First-principles data

compound	symmetry	system	functional	result
CaPd3B	No. 99	strained +3% in shear between [001] and [110]	PET-OMat-S (machine-learned potential)	lowest optical phonon at the zone centre (negative if imaginary) 104.1 cm⁻¹
AsF3	Ama2	-	r2SCAN+D3(BJ)	lowest optical phonon at the zone centre (negative if imaginary) 50.86 cm⁻¹
InGa3N2As2	R3m	-	PET-MAD-S 1.6 (machine-learned potential)	lowest optical phonon at the zone centre (negative if imaginary) 41.16 cm⁻¹
PdNiSn	P4/nmm	-	PET-OMat-S (machine-learned potential)	lowest optical phonon at the zone centre (negative if imaginary) 52.48 cm⁻¹
ordered Al0.25In0.75P0.5As0.25Sb0.25	No. 1	+2% strain along [010], no Poisson relaxation	r2SCAN	lowest optical phonon at the zone centre (negative if imaginary) 62.06 cm⁻¹
Ti3Mo	No. 71	-	LDA	lowest optical phonon at the zone centre (negative if imaginary) 87.52 cm⁻¹
Sn2PtS4Se2	C2/m	-	rVV10	lowest optical phonon at the zone centre (negative if imaginary) 51.54 cm⁻¹
LaCu4Ag2	No. 139	-	PBEsol	lowest optical phonon at the zone centre (negative if imaginary) 43.65 cm⁻¹; resistivity from phonons at 300 K (in the basal plane) 36.78 μΩ cm; resistivity from phonons at 300 K (along c) 39.02 μΩ cm; electron-phonon coupling constant λ 0.676; electrons' mean free path at 300 K 3.272 nm